DFT results

Formula  System  Method  Remark  Distance from Mo to its nearest atom [Å]
interstitial Mo in amorphous MgAl2O4  total cell charge +4, mean over cells of the lowest-energy site  r2SCAN meta-GGA  this method missed its lab check; a learned potential made the glass  1.97
interstitial Mo in amorphous Al3O3N  total cell charge 0, mean over cells of the lowest-energy site  r2SCAN meta-GGA  this method missed its lab check; a learned potential made the glass  2.17